DFT results

Q: What does LDA give for SnGe₂Si₇ (R3m) (remark: doubtful: it includes the strain energy of another functional's geometry)?
A: The heat of formation is 0.06 eV atom⁻¹.

Q: What does AM05 give for Mg₂NiAg (P4/mmm) (remark: doubtful: it includes the strain energy of another functional's geometry)?
A: The heat of formation is -0.14 eV atom⁻¹.

Q: What does PET-MAD-S 1.6 (machine-learned potential) give for NbZn (P4/mmm)?
A: The heat of formation is -0.13 eV atom⁻¹.

Q: What does vdW-DF-cx give for InPS₄ (I4̄) (remark: doubtful: it includes the strain energy of another functional's geometry)?
A: The heat of formation is -0.46 eV atom⁻¹.